First-principles data

- Ta4CN3 [Pm]: DFT-PBEsol incompressibility 305 GPa
- Y4Al2O [I4/mmm]: MACE-MPA-0 (machine-learned potential) incompressibility 63 GPa
- ordered CuSnAs1.5Sb0.5 [C2]: MACE-MPA-0 (machine-learned potential) incompressibility 57 GPa
- Sc2Ir3Zn [P-3m1]: PET-OMat-S (machine-learned potential) incompressibility 165 GPa
- LaIrIn3 [I4mm]: DFT-PBEsol incompressibility 80 GPa
- SrAuPdSi2 [I-4m2]: hybrid DFT (HSE06) incompressibility 100 GPa
- MgCd3SeTe3 [Amm2]: DFT (LDA) incompressibility 46 GPa
- Hf3VC4 [Pm-3m]: DFT (LDA) incompressibility 269 GPa